Computed values

1. Co2 Se3 in P2₁/m, uniaxially strained by -0.5% along [001]: PBEsol density of states within about 0.2 eV of the Fermi level 0.689 states/eV per atom, energy relative to the unstrained cell 0.126 meV/atom, uniaxial stress, positive in tension -0.445 GPa
2. SrIr2P2 in I4/mmm, -3% uniaxial strain along [110]: HSE06 density of states within about 0.2 eV of the Fermi level 0.332 states/eV per atom, energy relative to the unstrained cell 18.12 meV/atom, uniaxial stress, positive in tension -10.76 GPa
3. KRhBr6 in R-3: rSCAN (remark: doubtful: a missing or small moment may come from starting with too little spin, or none) density of states within about 0.2 eV of the Fermi level 1.043 states/eV per atom
4. C1 Ga1 Nb1 W1 in Pm: MVS density of states within about 0.2 eV of the Fermi level 0.423 states/eV per atom
5. simple cubic P: HSE06+D3(BJ) density of states within about 0.2 eV of the Fermi level 0.246 states/eV per atom, mean Fermi velocity 18.85 10⁵ m/s
6. Ga2 La1 Lu1 Ni4 in P6̄m2: HSE06 density of states within about 0.2 eV of the Fermi level 0.431 states/eV per atom, shear modulus (Hill average) 36.85 GPa, Young's modulus (Hill average) 97.99 GPa, elastic constant C11 183.8 GPa, elastic constant C12 92.26 GPa, elastic constant C13 53.40 GPa
7. C4 Ta3 V1 in Pm3̄m, uniaxially strained by +1.6% along [001]: r2SCAN density of states within about 0.2 eV of the Fermi level 0.443 states/eV per atom, energy relative to the unstrained cell 4.152 meV/atom, uniaxial stress, positive in tension 8.227 GPa
8. W in Fm-3m: vdW-DF-cx density of states within about 0.2 eV of the Fermi level 1.303 states/eV per atom, mean Fermi velocity 4.720 10⁵ m/s
9. Cu1 Ni1 Pd1 Si3 Y3 in P6̄, -1.2% biaxial strain parallel to (0001): MS1 density of states within about 0.2 eV of the Fermi level 0.295 states/eV per atom
10. Al5 Co4 Ru1 in P4/mmm: LDA density of states within about 0.2 eV of the Fermi level 0.383 states/eV per atom
11. Ti2S3Te in P3m1, at 2 GPa: HSE12s density of states within about 0.2 eV of the Fermi level 0.240 states/eV per atom
12. Au1 Ga2 Pd1 in P4/mmm: LDA density of states within about 0.2 eV of the Fermi level 0.282 states/eV per atom
13. P1 Sb2 Sc4 Se1 in P4/mmm: r2SCAN density of states within about 0.2 eV of the Fermi level 0.264 states/eV per atom
14. Ag3 Co4 Ni1 in R3̄m: r2SCAN density of states within about 0.2 eV of the Fermi level 0.812 states/eV per atom, spin polarisation near the Fermi level -63.04 %, largest spin moment on one atom 1.968 μB
15. CsCl-type LaSb in Pm3̄m: r²SCAN+rVV10 density of states within about 0.2 eV of the Fermi level 0.523 states/eV per atom, mean Fermi velocity 3.578 10⁵ m/s
16. B2 TiRu in Pm3̄m: HSE06 density of states within about 0.2 eV of the Fermi level 0.168 states/eV per atom, mean Fermi velocity 7.314 10⁵ m/s, shear modulus (Hill average) 135.2 GPa, Young's modulus (Hill average) 342.0 GPa, elastic constant C11 494.1 GPa, elastic constant C12 116.5 GPa